{"compound": "NbNiAl2", "space_group": "I-4m2", "system": "Sn substituting for Al (site 1 of 2), 1 in 18", "method": "PBE", "density of states within about 0.4 eV of the Fermi level [states/eV per atom]": 0.837}
{"compound": "CrNbC2", "system": "(11-20) film, about 7 Å thick (on the ordered crystal's own axes), with Hf for the outermost Cr", "method": "PBE", "remark": "doubtful", "work function [eV]": 3.54}
{"compound": "(11-20) hexagonal nickel(II) sulfide surface", "system": "5.1 Å thick film", "method": "PBEsol", "density of states within about 0.4 eV of the Fermi level [states/eV per atom]": 0.760}
{"compound": "HfSSe", "space_group": "C2/m", "system": "two-dimensional (2D) nanosheet, 2-layer", "method": "LDA", "electron effective mass [m_e]": 0.29}
{"compound": "Al4ZnMgO8", "space_group": "I-4m2", "system": "lead on the aluminum site (PbAl), sublattice concentration 1/8", "method": "PBE", "remark": "doubtful: it includes the strain energy of another functional's geometry", "substitution energy [eV]": 7.93}
{"compound": "ordered Sc0.625Al0.375N", "space_group": "P-6m2", "system": "carbon on the nitrogen site (CN) (site 1 of 5), C doping level: 12.5%", "method": "HSE06", "theoretical gap between filled and empty levels [eV]": 0.935, "net spin moment of the cell [μB]": 1, "largest spin moment on one atom [μB]": 0.473}
{"compound": "(11-20) SnCdSb2 surface", "space_group": "P3m1", "system": "6.9 Å thick film", "method": "PBEsol", "density of states within about 0.2 eV of the Fermi level [states/eV per atom]": 0.672}
{"compound": "ordered PbSe0.5Te0.5", "space_group": "P-1", "system": "phosphorus on the selenium site (PSe), sublattice concentration 1/8", "method": "r²SCAN+rVV10", "remark": "doubtful: it includes the strain energy of another functional's geometry", "substitution energy [eV]": 1.94}
{"compound": "Hf2S (dihafnium sulfide)", "space_group": "P63/mmc", "system": "(10-10)-oriented surface, 8.8 Å thick film", "method": "vdW-DF-cx", "work function [eV]": 3.52}
{"compound": "TiHfC", "space_group": "Cmmm", "method": "r2SCAN", "formation energy [eV/atom]": -0.77}
{"compound": "(100) GaIn2Sb3 surface", "space_group": "I-4m2", "system": "6.8 Å thick film", "method": "PBEsol", "theoretical band gap [eV]": 0.00}
{"compound": "MgNa2SiO4", "space_group": "Pc", "system": "neutral native magnesium interstitial (Mg_i), vs. pure elements, 32 atoms/cell", "method": "PBE", "formation energy [eV]": 3.76}
{"compound": "SnZrN2Cl2", "system": "two-dimensional (2D) nanosheet", "method": "BLYP", "electron affinity [eV]": 5.72}
{"compound": "AlAs (aluminum arsenide)", "system": "neutral interstitial lithium (Li_i), 32-atom simulation cell, As-rich chemical potentials", "method": "PW91", "remark": "doubtful: it includes the strain energy of another functional's geometry", "formation energy [eV]": 0.50}
{"compound": "Al11Ni2TaTi2", "space_group": "P4mm", "system": "neutral aluminum vacancy (VAl) (site 7 of 7), vs. pure elements, 32 atoms/cell", "method": "PBE", "formation energy [eV]": 0.37}
{"compound": "Pd2NiPt2", "space_group": "Cm", "method": "PBEsol", "density of states within about 0.4 eV of the Fermi level [states/eV per atom]": 1.546, "spin polarisation near the Fermi level [%]": -24.08, "largest spin moment on one atom [μB]": 0.781, "energy of mixing from Pt2Ni3 and Pt2Pd3 in the C2/m structure [meV/atom]": 23.06}
{"compound": "(010) Al3Ni3Zr2Hf surface", "space_group": "Amm2", "system": "5.9 Å thick film", "method": "PET-OMat-S (machine-learned potential)", "surface energy [J/m2]": 1.95}
{"compound": "Ni9PtCoFe", "space_group": "P3m1", "method": "PW91", "magnetic moment [μB/atom]": 0.88}
{"compound": "L12 Ni3Fe", "space_group": "Pm-3m", "observed": "Ni3Fe (phase not stated): Debye temperature 400 K (calorimetric, approximate value, specific heat)", "method": "EAM (force field)", "longitudinal speed of sound in a polycrystal [km/s]": 5.393, "transverse speed of sound in a polycrystal [km/s]": 2.838, "elastic Debye temperature [K]": 423.6}
{"compound": "Bi4Se4I3Br", "space_group": "Pm", "method": "PBEsol", "volume [Å³/atom]": 31.4}
{"compound": "Al2Li3Pd3", "space_group": "Pmm2", "system": "neutral aluminum vacancy (VAl) (site 1 of 2), periodic cell with 32 atoms", "method": "PBE", "density of states within about 0.4 eV of the Fermi level [states/eV per atom]": 0.378}
{"compound": "Hg4ZnTe5", "space_group": "R3m", "system": "(11-20) surface, 4.5 Å film", "method": "r2SCAN", "surface energy [J/m2]": 0.13}
{"compound": "Nb2W", "space_group": "P-3m1", "system": "manganese on the tungsten site (MnW), +1% biaxial strain in the (0001) plane (cubic {111}), 1 in 9 substituted", "method": "PBE", "substitution energy [eV]": 0.32}
{"compound": "AlGa4As2PSb2", "space_group": "Cm", "method": "PBE", "volume [Å³/atom]": 25.4}
{"compound": "L12 Co3Ta", "space_group": "Pm-3m", "method": "PBEsol", "density of states within about 0.4 eV of the Fermi level [states/eV per atom]": 1.063}
{"compound": "Cd3Zn3Mg2O8", "space_group": "Pm", "method": "MACE-MPA-0+D3(BJ) (machine-learned potential)", "formation energy [eV/atom]": -1.70}
{"compound": "ordered InAs0.25Sb0.75", "space_group": "R3m", "method": "PBE", "remark": "doubtful", "density of states within about 0.4 eV of the Fermi level [states/eV per atom]": 0.069}
{"compound": "SnRb2Br4Cl2", "space_group": "I4/mmm", "method": "PW91", "remark": "doubtful: it includes the strain energy of another functional's geometry", "energy of mixing from Rb2SnBr6 and Rb2SnCl6 in the Fm-3m structure [meV/atom]": 3.789}
{"compound": "YScO3 (yttrium scandate)", "space_group": "P21/m", "system": "(010)-oriented surface, 5.6 Å thick film", "method": "r2SCAN", "surface energy [J/m2]": 1.41}
{"compound": "ZrYB4", "space_group": "Immm", "method": "SevenNet-0 (machine-learned potential)", "shear modulus (Hill average) [GPa]": 115.1, "Young's modulus (Hill average) [GPa]": 288.2, "highest zone-centre vibration of the computed cell [cm⁻¹]": 674.9, "Poisson's ratio (Hill average)": 0.252, "longitudinal speed of sound in a polycrystal [km/s]": 7.889, "transverse speed of sound in a polycrystal [km/s]": 4.542}
{"compound": "ordered In0.5Ga0.5Se", "space_group": "P3m1", "method": "r²SCAN+D3(BJ)", "volume [Å³/atom]": 26.9}
{"compound": "(110) zinc-blende Si0.5Ge0.5 surface", "system": "H-passivated thin film, t = 17.6 Å", "method": "LDA", "ionization potential [eV]": 4.53}